- Ge1 Ir1 Pt1 (space group F-43m, No. 216): r2SCAN meta-GGA density of states within about 0.2 eV of the Fermi level 0.302 states/eV per atom, mean Fermi velocity 10.27 10⁵ m/s
- Cu1 Nb2 O1 S5 (space group P1, No. 1): GGA-PBEsol density of states within about 0.2 eV of the Fermi level 0.285 states/eV per atom
- B2 Cu3 Y1 (space group P6/mmm, No. 191): GGA-PBEsol density of states within about 0.2 eV of the Fermi level 0.548 states/eV per atom, shear modulus (Hill average) 79.10 GPa, Young's modulus (Hill average) 204.8 GPa, elastic constant C11 268.1 GPa, elastic constant C12 91.91 GPa, elastic constant C13 141.8 GPa
- La1 P2 Rh2 (space group I4/mmm, No. 139): GGA-PBEsol density of states within about 0.2 eV of the Fermi level 0.747 states/eV per atom, shear modulus (Hill average) 41.33 GPa, Young's modulus (Hill average) 109.6 GPa, elastic constant C11 248.8 GPa, elastic constant C12 106.0 GPa, elastic constant C13 89.58 GPa